LAK on r2SCAN geometries run on amorphous InGaZnO4 cooled from the melt at 270 K/ps, In atom (neighbours O at 2.11, 2.15, 2.18, 2.34 and 2.39 Å; H at 1.91 Å; nearest metal Ga at 2.99 Å; 1.91 Å from the defect) at an O vacancy holding one H (charge 0; as H on metal; the missing O was bonded to 2 In and 2 Zn; nearest metals Zn at 1.9 Å, In at 2.0 Å, In at 2.5 Å, Zn at 2.8 Å and In at 3.5 Å) (remark: a learned potential made the glass; this form is never the stable one in HSE06) finished: net s spin on the atom (in its PAW sphere) = -0.001 electrons, net p spin on the atom (in its PAW sphere) = 0.000 electrons, net d spin on the atom (in its PAW sphere) = 0.000 electrons